Calculations on bis(ethylcyclopentadienyl)ruthenium adsorbed on a full inhibitor layer of HCOOH (bound by HCOOH + OH* → CHO2* + H2O; 1.4 per nm²) on model SiOCH: methylated a-SiO2, 2.8 Si-CH3 nm⁻², 1.4 OH nm⁻² (supercell area of 1.45 nm²) with transition-state theory on r²SCAN+rVV10 (remark: not checked against measurements; one patch of a glass that a learned potential made; the slab may have a lower form; with estimated vibrations) yield an activation energy for molecular desorption from the Arrhenius equation at 250 °C of 0.57 eV, a log₁₀ of the Arrhenius prefactor for desorption of the intact molecule, in s⁻¹, at 250 °C of 18.2, a log10 k_des (k_des in s⁻¹) for desorption of the intact molecule at 150 °C of 11.5 and a log10 k_des (k_des in s⁻¹) for desorption of the intact molecule at 250 °C of 12.8.
Calculations on MoO2Cl2 adsorbed on a full inhibitor layer of 1,2-ethanedithiol (bound by ethanedithiol + OH* → C2H5S2* + H2O; 2.7 per nm²) on amorphous Al2O3 surface with an OH density of 7.2 nm⁻² (supercell area of 1.11 nm²) with transition-state theory on HSE06-D3(BJ)//r²SCAN+rVV10 (remark: not checked against measurements; one patch of a glass that a learned potential made; the slab has a lower form; with estimated vibrations) yield an activation energy for molecular desorption from the Arrhenius equation at 400 °C of 1.23 eV, a log10 k_des (k_des in s⁻¹) for desorption of the intact molecule at 250 °C of 6.7, a log10 k_des (k_des in s⁻¹) for desorption of the intact molecule at 400 °C of 9.4 and a log10 k_des (k_des in s⁻¹) for desorption of the intact molecule at 550 °C of 11.0.
With transition-state theory on optB88-vdW//r²SCAN+rVV10, we obtain for HfCl4 adsorbed on a full inhibitor layer of 1,2,4-triazole (bound by triazole + NH2* → C2H2N3* + NH3; 3.4 per nm²), less one molecule per cell, on amorphous Si3N4 with 4.3 NH2 and 4.3 NH per nm² (1.16 nm² cell) (remark: not checked against measurements; one patch of a glass that a learned potential made; the slab has a lower form; with estimated vibrations) an activation energy for molecular desorption from the Arrhenius equation at 250 °C of 2.01 eV, a log10 k_des (k_des in s⁻¹) for desorption of the intact molecule at 150 °C of -7.1, a log10 k_des (k_des in s⁻¹) for desorption of the intact molecule at 250 °C of -2.5 and a log10 k_des (k_des in s⁻¹) for desorption of the intact molecule at 350 °C of 0.6.
With transition-state theory on optB88-vdW//r²SCAN+rVV10, we obtain for (dimethylamino)trimethylsilane adsorbed on Ru(0001), with a quarter layer of O in hcp hollows (2×2) (1.01 nm² cell) (remark: not checked against measurements) an activation energy for molecular desorption from the Arrhenius equation at 250 °C of 0.96 eV, a log10 k_des (k_des in s⁻¹) for desorption of the intact molecule at 150 °C of 7.1, a log10 k_des (k_des in s⁻¹) for desorption of the intact molecule at 250 °C of 9.3, a log10 k_des (k_des in s⁻¹) for desorption of the intact molecule at 350 °C of 10.8 and a log10 k_des (k_des in s⁻¹) for desorption of the intact molecule at 450 °C of 11.8.
Calculations on 1-hexene adsorbed on clean W(110) surface (supercell area of 1.13 nm²) with transition-state theory on r²SCAN+rVV10 yield an activation energy for molecular desorption from the Arrhenius equation at 250 °C of 2.56 eV, a log₁₀ of the Arrhenius prefactor for desorption of the intact molecule, in s⁻¹, at 250 °C of 19.2, a log10 k_des (k_des in s⁻¹) for desorption of the intact molecule at 150 °C of -11.3, a log10 k_des (k_des in s⁻¹) for desorption of the intact molecule at 250 °C of -5.4, a log10 k_des (k_des in s⁻¹) for desorption of the intact molecule at 350 °C of -1.5 and a log10 k_des (k_des in s⁻¹) for desorption of the intact molecule at 450 °C of 1.3.
With transition-state theory on rev-vdW-DF2//r²SCAN+rVV10, we obtain for bis(cyclopentadienyl)ruthenium adsorbed on a full inhibitor layer of ethanol (bound by EtOH → C2H5O* + ½ H2; 6.7 per nm²), less one molecule per cell, on bare TiN(100) surface (supercell area of 1.78 nm²) (remark: not checked against measurements; its electronic state is in doubt; with estimated vibrations) an activation energy for molecular desorption from the Arrhenius equation at 250 °C of 0.50 eV, a log10 k_des (k_des in s⁻¹) for desorption of the intact molecule at 150 °C of 10.3, a log10 k_des (k_des in s⁻¹) for desorption of the intact molecule at 250 °C of 11.5 and a log10 k_des (k_des in s⁻¹) for desorption of the intact molecule at 350 °C of 12.2.
Calculations on isopropoxodimethylaluminium adsorbed on amorphous HfO2 surface with an OH density of 6.7 nm⁻² (supercell area of 1.19 nm²) with transition-state theory on ωB97M-V//r²SCAN+rVV10 (remark: not checked against measurements; includes a rearrangement of the surface; one patch of a glass that a learned potential made) yield an activation energy for molecular desorption from the Arrhenius equation at 250 °C of 2.79 eV, a log10 k_des (k_des in s⁻¹) for desorption of the intact molecule at 150 °C of -12.3, a log10 k_des (k_des in s⁻¹) for desorption of the intact molecule at 250 °C of -6.0, a log10 k_des (k_des in s⁻¹) for desorption of the intact molecule at 350 °C of -1.7 and a log10 k_des (k_des in s⁻¹) for desorption of the intact molecule at 450 °C of 1.4.